{"compound": "monoclinic ordered InAs₀.₂₅P₀.₂₅Sb₀.₅", "space_group": "Cm", "system": "+2.4% shear strain between [010] and [100]", "method": "optB88-vdW", "strain-induced change in total energy [meV per atom]": 0.843, "τ [GPa]": 0.402}
{"compound": "tetragonal Pt₂AuAl", "space_group": "P4/mmm", "method": "r²SCAN", "atomic volume [A^3/atom]": 15.3}